Simulation summary

Task: estimate the r2SCAN on HSE06 geometries result for the vacancy–O complex (V_Si–O_i) in diamond cubic Si (charge -1, spin 1/2, about C2v symmetry, nucleus: Si with 3 Si at 2.33 to 2.38 Å, with the most spin, mean of 2 alike) (remark: the isotropic part lacks core polarization).
Answer: ²⁹Si isotropic hyperfine coupling constant -394 MHz and ²⁹Si anisotropic HFCC A_aniso (A∥ = A_iso + 2A_aniso) -26.5 MHz